{"formula": "tetragonal CGe4Si4Sn", "sg": "I-4m2", "xc": "vdW-DF2", "N(E) within ~0.4 eV of EF [states/eV per atom]": 0.162}
{"formula": "Fe3Co2Pt3Ni4", "sg": "Pm", "case": "neutral Fe-on-Co antisite (next to 4 Fe, 5 Ni and 3 Pt), 24-atom cell", "xc": "r²SCAN", "N(E) within ~0.4 eV of EF [states/eV per atom]": 0.575, "degree of spin polarisation around EF [%]": -45.12, "M_tot per cell [μB]": 34.98, "largest atomic spin magnetic moment [μB]": 3.200}
{"formula": "hexagonal Mg9Si5", "sg": "P6_3/m", "xc": "rMS-RPBEl", "N(E) within ~0.4 eV of EF [states/eV per atom]": 0.084}
{"formula": "orthorhombic MnN3Ra", "sg": "Cmcm", "case": "neutral Mn interstitial, 30-atom cell", "xc": "r²SCAN", "remark": "doubtful", "N(E) within ~0.4 eV of EF [states/eV per atom]": 0.384, "degree of spin polarisation around EF [%]": 5.02, "M_tot per cell [μB]": 8.843, "largest atomic spin magnetic moment [μB]": 2.297}
{"formula": "monoclinic NbSe2Te2Zr", "sg": "P2/m", "case": "Bi-for-Te substitution, 1 in 8", "xc": "r2SCAN+D3(BJ)+SOC", "N(E) within ~0.4 eV of EF [states/eV per atom]": 0.536}
{"formula": "orthorhombic Al2BaMg5", "sg": "Immm", "xc": "HSE", "N(E) within ~0.4 eV of EF [states/eV per atom]": 0.356}
{"formula": "BaPdSiGe2", "sg": "I4mm", "case": "In substituting for Ge, 1 in 10", "xc": "HSE", "N(E) within ~0.4 eV of EF [states/eV per atom]": 0.305}
{"formula": "UOs3B2", "sg": "P6/mmm", "xc": "r²SCAN", "N(E) within ~0.4 eV of EF [states/eV per atom]": 0.605, "degree of spin polarisation around EF [%]": 26.06, "largest atomic spin magnetic moment [μB]": 1.438}
{"formula": "monoclinic Ca3In3Zn8", "sg": "C2/m", "case": "Cd-for-In substitution (8-fold site), 1 in 6", "xc": "HSE", "N(E) within ~0.4 eV of EF [states/eV per atom]": 0.320}
{"formula": "tetragonal BaBiP2Pd4", "sg": "P4/mmm", "case": "neutral vacancy on the P sublattice, 32-atom cell", "xc": "GGA-PBEsol", "N(E) within ~0.4 eV of EF [states/eV per atom]": 0.624}
{"formula": "tetragonal Ca2P3Rh7Sc", "sg": "I-4m2", "case": "La-for-Ca substitution, 1 in 4", "xc": "r²SCAN", "N(E) within ~0.4 eV of EF [states/eV per atom]": 0.579}
{"formula": "tetragonal Al3Nb2Ru6Ti", "sg": "I4/mmm", "case": "neutral vacancy on the Ru sublattice (next to 4 Al, 2 Nb and 2 Ti), 24-atom cell", "xc": "r²SCAN", "N(E) within ~0.4 eV of EF [states/eV per atom]": 0.327}